Compound  Space group  System  Theory  Remark  Result
substitutional Sn on the Pd site in amorphous Pd80Si20  -  mean over sites  RPBE on r2SCAN geometries  not checked against measurements; a learned potential made the glass  substitution energy (against bulk Sn and bulk Pd) -0.05 eV
rock-salt PbSe  Fm-3m  point defect Ba_Pb  hybrid DFT (HSE06)  this method missed its lab check  only stable charge 0.00 e
4H-SiC  P6_3mc  Be_Si-Be_Si, 4H polytype, charge -1, spin 1/2, on the hexagonal site of Si and the hexagonal site of Si, about C1 symmetry, nucleus: Be with 3 C at 1.73 to 1.89 Å, part of the defect, 2.17 Å from the atom with the most spin  hybrid DFT (HSE06)  -  isotropic ⁹Be hyperfine coupling a 3.65 MHz; axial ⁹Be hyperfine coupling b (A∥ = a + 2b) -1.79 MHz; quadrupole coupling eQVzz/h of ⁹Be 1.38 MHz; field-gradient asymmetry η 0.77; net spin on the atom (in its Voronoi cell) 0.071 electrons; net s spin on the atom (in its PAW sphere) -0.002 electrons
monoclinic InAl7N8  Cm  vanadium incorporated on the Al sublattice, an ordered alloy, on the 4b site with 4 N neighbours at a mean 1.90 Å  hybrid DFT (HSE06)  -  distance from the V atom to its nearest neighbour, N (charge +2) 1.79 Å; displacement of the V atom from the lattice site (charge +2) 0.02 Å; distance from the V atom to its nearest neighbour, N (charge +1) 1.86 Å; displacement of the V atom from the lattice site (charge +1) 0.04 Å; distance from the V atom to its nearest neighbour, N (charge 0) 1.97 Å; displacement of the V atom from the lattice site (charge 0) 0.05 Å
free-standing (110) slab of zinc blende (F-43m) GaN, 10 cation layers thick  -  indexed on a 4.5 × 4.5 × 4.5 Å cell, 2×2 cell, with 3 H2O taken up on each face per 57 Å² cell  one-shot HSE06 on r2SCAN+rVV10 orbitals and geometries  not checked against measurements; sensitive to the arrangement of H; the k-mesh can miss a band edge  electron affinity (from the bulk band edge, mean of both faces) 3.48 eV
amorphous In-Ga mixed oxide with a molar In-to-Ga ratio of 1:2  -  Ga atom (bonded to 5 O; 3.89 Å from the defect) at interstitial H (charge -1; as H on metal; nearest metals Ga at 1.5 Å, In at 2.7 Å, Ga at 2.8 Å, Ga at 3.5 Å and Ga at 3.6 Å)  HSE06 on r2SCAN geometries  such values missed their lab check; a learned potential made the glass; usually not the lowest form at this charge; includes a lasting rearrangement of the glass  quadrupole coupling C_Q of ⁷¹Ga -25.3 MHz
C  Fd-3m  interstitial Fe, charge +2  DFT (r2SCAN)  -  distance from Fe to C (the 3 nearest C) 1.77 Å; stretching force constant between Fe and C (the 3 nearest C) 22.3 eV/Å²; distance from Fe to C (the 4th nearest C) 1.78 Å; stretching force constant between Fe and C (the 4th nearest C) 19.0 eV/Å²; distance from Fe to C (the 5th to 7th nearest C) 1.90 Å; stretching force constant between Fe and C (the 5th to 7th nearest C) 14.0 eV/Å²
α-PdCl2(110)  -  reaction Pd(THF)* + 2 Cl* → Pd vacancy + PdCl2(THF)(g) at a top Pd atom (originally bonded to 4 Cl), 1.55 nm² cell  RPBE//r2SCAN+rVV10  not checked against measurements; a state may be metastable  desorption energy of the etch product 1.07 eV
amorphous In-Zn oxide (In:Zn = 5:1)  -  In atom (bonded to 5 O; 3.89 Å from the defect) at an O vacancy with one H 2.1 Å away (charge -1; as H on metal; the missing O was bonded to 3 In; the metals nearest to the vacant site are In at 1.7 Å, In at 1.8 Å, In at 2.2 Å, In at 3.6 Å and In at 3.9 Å)  DFT (r2SCAN)  such values missed their lab check, which had only other elements; a learned potential made the glass; the structure isn't a minimum in HSE06; metals trap two of the electrons, and in HSE06 such forms are almost never as stable as charge +1  quadrupole coupling C_Q of ¹¹⁵In -179 MHz; field-gradient asymmetry η 0.56
hydroxylated monoclinic HfO2(-111), with 2.3 terminal OH and 2.3 bridging OH per nm²  -  C atom (in C8H20N2OTa; bonded to 3 H and C; C-C 1.52 Å; one of 2 alike) of the adsorbed product of the step O-Ta(NtBu)(NEt2)2* + H2O → O-Ta(NtBu)(NEt2)(OH)* + HNEt2 (earlier: Ta(NtBu)(NEt2)3 binds at O-H and loses NEt2 as HNEt2), coverage 0.76 per nm²  r2SCAN ΔSCF on r2SCAN+rVV10 geometries  not checked against measurements; the product may have lower forms  core-level C 1s binding-energy shift (relative to C bonded to 3 H and C in gaseous Ta(NtBu)(NEt2)3, C-C 1.53 Å) 0.54 eV; initial-state part of the C 1s shift (relative to C bonded to 3 H and C in gaseous Ta(NtBu)(NEt2)3, C-C 1.53 Å) 1.07 eV; final-state (screening) part of the C 1s shift (relative to C bonded to 3 H and C in gaseous Ta(NtBu)(NEt2)3, C-C 1.53 Å) -0.53 eV
substitutional nitrogen (N_O) near the interface in an amorphous SiO2-on-InGaZnO4 stack, both layers amorphous  -  2.5 Å into the amorphous InGaZnO4 from interface 1, at a site bonded to 1 Ga + 1 In + 1 Zn  HISS  one site in one model; includes a wider rearrangement of the stack; not converged with the cell's size; an unsure charge correction; its depth differs with its charge; the same calculation in HSE06 missed its lab check  transition level above valence band of amorphous InGaZnO4 (+5/+2) 2.12 eV
(111) facet of BaF2  -  reaction Ba(CH3)2* → Ba vacancy + Ba(CH3)2(g) at a top Ba atom (originally bonded to 7 F), 1.48 nm² cell  rev-vdW-DF2//r2SCAN+rVV10  not checked against measurements  desorption energy of the etch product 4.93 eV